| Formula | Symmetry | Theory | K0 [GPa] |
|---|---|---|---|
| B2 LiMg | #221 | PET-OMat-S (machine-learned potential) | 25 |
| MgN6Si3Zn2 | #8 | PET-OMat-S+D3(BJ) (machine-learned potential) | 167 |